Computed values

crystal  space group  functional  theoretical bandgap [eV]
Ni<sub>6</sub>HfGe<sub>4</sub>  P-6m2  WC  0.00